DFT results

According to hybrid DFT (HSE06), Lu5Ge3C (space group No. 193) (r2SCAN-relaxed structure) has a mean Fermi velocity vF of 3.26 ×10⁵ m/s.
According to DFT (PBEsol), B19 WIr (space group No. 51) (r²SCAN meta-GGA geometry, axes labelled c, a, b from longest to shortest) has a mean Fermi velocity vF of 6.66 ×10⁵ m/s.
At the hybrid DFT (HSE06) level, LaRh3Si2 (space group No. 74) (r2SCAN-relaxed structure, c < a < b) shows a mean Fermi velocity vF of 6.69 ×10⁵ m/s.
At the hybrid DFT (HSE06) level, pyrite-type silicon diphosphide (r2SCAN-relaxed structure) shows a mean Fermi velocity vF of 5.46 ×10⁵ m/s.
At the LAK level, L10 TiGa (r2SCAN-relaxed structure) shows a mean Fermi velocity vF of 5.26 ×10⁵ m/s.
At the r2SCAN+SOC level, Rh3In2S2 (space group No. 166) (r2SCAN-relaxed structure) shows a mean Fermi velocity vF of 3.79 ×10⁵ m/s.
At the DFT (PBEsol) level, B2 ScIr (space group Pm-3m) (r2SCAN structure) shows a mean Fermi velocity vF of 7.11 ×10⁵ m/s.
At the r2SCAN+SOC level, PdGa (space group No. 198) (r2SCAN-relaxed structure) shows a mean Fermi velocity vF of 7.10 ×10⁵ m/s.
According to DFT (r2SCAN), La2NiGa10 (space group No. 139) (r2SCAN-relaxed structure) has a mean Fermi velocity vF of 6.90 ×10⁵ m/s.
At the r2SCAN+SOC level, Lu5Ir3 (space group No. 193) (r2SCAN-relaxed structure) shows a mean Fermi velocity vF of 3.03 ×10⁵ m/s.
According to hybrid DFT (HSE06), B2 ScCd (r2SCAN-relaxed structure) has a mean Fermi velocity vF of 6.21 ×10⁵ m/s.
At the r2SCAN+SOC level, Li2CdPb (space group No. 225) (r2SCAN-relaxed structure) shows a mean Fermi velocity vF of 11.4 ×10⁵ m/s.
At the DFT (PBEsol) level, BaAg (space group No. 62) (r2SCAN-relaxed structure, b < c < a) shows a mean Fermi velocity vF of 3.90 ×10⁵ m/s.
At the hybrid DFT (HSE06) level, ZrNi4P2 (space group No. 136) (r2SCAN-relaxed structure) shows a mean Fermi velocity vF of 4.06 ×10⁵ m/s.
According to r2SCAN+SOC, Y3Pd4 (space group No. 148) (r2SCAN-relaxed structure) has a mean Fermi velocity vF of 4.42 ×10⁵ m/s.
According to hybrid DFT (HSE06), Y3Ru (space group No. 62) (r2SCAN-relaxed structure, c < a < b) has a mean Fermi velocity vF of 2.89 ×10⁵ m/s.
At the LAK level, SrCo2Al9 (space group No. 191) (r2SCAN-relaxed structure) shows a mean Fermi velocity vF of 7.56 ×10⁵ m/s.
At the DFT (r2SCAN) level, RbHg2 (space group Imma) (r2SCAN structure, axes a < b < c) shows a mean Fermi velocity vF of 5.98 ×10⁵ m/s.
According to hybrid DFT (HSE06), Hf2PdH2 (space group No. 139) (r2SCAN-relaxed structure) has a mean Fermi velocity vF of 5.10 ×10⁵ m/s.
According to r2SCAN+SOC, KAu4Sn6 (space group No. 70) (relaxed using the r2SCAN functional, a the shortest axis and c the longest) has a mean Fermi velocity vF of 6.13 ×10⁵ m/s.
At the r2SCAN+SOC level, Pd5GaAs (space group No. 123) (r2SCAN-relaxed structure) shows a mean Fermi velocity vF of 7.13 ×10⁵ m/s.
At the DFT (r2SCAN) level, Zr4CuP (space group P4/mcc) (r2SCAN structure) shows a mean Fermi velocity vF of 3.32 ×10⁵ m/s.
At the DFT (PBEsol) level, InTaSe2 (space group P-6m2) (r2SCAN structure) (remark: the lattice has imaginary phonons at 295 K in one or more functionals) shows a mean Fermi velocity vF of 5.71 ×10⁵ m/s.
According to r2SCAN+SOC, krutaite (copper diselenide) (r2SCAN-relaxed structure) has a mean Fermi velocity vF of 4.37 ×10⁵ m/s.